Simulation summary

ferroelectric orthorhombic hafnium dioxide, Ru interstitial defect by HSE06 (remark: a lower state may be missing; this method missed its lab check) → lowest stable charge -2 e
alpha-Si3N4 in P31c, Ta on Si's site, on the 6c site with 4 N neighbours at a mean 1.74 Å by r2SCAN with HSE06 band edges (remark: a charge may not be stable; the carriers may be the host's own; a further charge may be stable; this method missed its lab check) → lowest stable charge -4 e
1T-HfS2 in P-3m1, Sn on S's site by HSE06 (remark: a further charge may be stable; a charge may not be stable) → lowest stable charge -1 e
4H-silicon carbide, Ru at the C position, on the 2a site with 4 Si neighbours at a mean 1.89 Å by HSE06 (remark: a charge may not be stable) → lowest stable charge -2 e
alpha-tellurium dioxide, Cu interstitial defect by DD-RSH-CAM (remark: a lower state may be missing; this method missed its lab check) → lowest stable charge -1 e
cubic boron arsenide, Ni at the B position by r2SCAN with HSE06 band edges (remark: a charge may not be stable; this method missed its lab check) → lowest stable charge -2 e
tungstenite (tungsten disulphide) in P63/mmc, Pb at the W position by DD-RSH-CAM → lowest stable charge -2 e
monoclinic zirconium oxide, Ru at the Zr position by DD-RSH-CAM (remark: a further charge may be stable) → lowest stable charge -4 e
molybdenite (molybdenum(IV) sulfide) in P63/mmc, Be at the Mo position by DD-RSH-CAM (remark: a charge may not be stable; a further charge may be stable) → lowest stable charge -2 e
yttrium aluminum garnet (Y3Al5O12), B at the Y position by r2SCAN with HSE06 band edges (remark: the carriers may be the host's own; a charge may not be stable; a further charge may be stable) → lowest stable charge -2 e
2H-molybdenum diselenide, Br at the Se position by DD-RSH-CAM (remark: a charge may not be stable; this method missed its lab check) → lowest stable charge -1 e
CaF2 (calcium fluoride) in Fm-3m, C interstitial defect by HSE06 (remark: a lower state may be missing; this method missed its lab check) → lowest stable charge -3 e
ScAl7N8 in Cm, Ni on Sc's site, an ordered alloy by r2SCAN with HSE06 band edges (remark: this method missed its lab check) → lowest stable charge -2 e
rhombohedral aluminum trifluoride, Ru interstitial defect by r2SCAN with HSE06 band edges (remark: a lower state may be missing; a further charge may be stable) → lowest stable charge -2 e
ordered Hf0.5Zr0.5O2 in P21, C at the Hf position, an ordered alloy by r2SCAN with HSE06 band edges (remark: a further charge may be stable) → lowest stable charge -4 e
ZnInGaO4 (indium gallium zinc oxide) in R3m, Li at the Ga position by HSE06 → lowest stable charge -2 e
cubic Y2O3 in Ia-3, vanadium (V, which isn't a vacancy) on Y's site, on the 24d site with 6 O neighbours at a mean 2.28 Å by HSE06 (remark: a further charge may be stable; this method missed its lab check) → lowest stable charge -1 e
magnesium aluminum oxide spinel, Mo at the Mg position by r2SCAN with HSE06 band edges (remark: a charge may not be stable) → lowest stable charge -2 e
ferroelectric LN, As interstitial defect by HSE06 (remark: a lower state may be missing; a further charge may be stable; this method missed its lab check) → lowest stable charge -1 e
2H-tungsten diselenide, Al interstitial defect by DD-RSH-CAM (remark: a lower state may be missing; a further charge may be stable; this method missed its lab check) → lowest stable charge 0.00 e
alpha-quartz germanium oxide, Ta interstitial defect by r2SCAN with HSE06 band edges (remark: a lower state may be missing; a further charge may be stable; the guest may have taken a host atom's site) → lowest stable charge 1 e
alpha-quartz SiO2 in P3221, Cr on Si's site by HSE06 (remark: this method missed its lab check) → lowest stable charge -2 e
wurtzite aluminum nitride in P63mc, Ir at the Al position by r2SCAN with HSE06 band edges (remark: a charge may not be stable) → lowest stable charge -4 e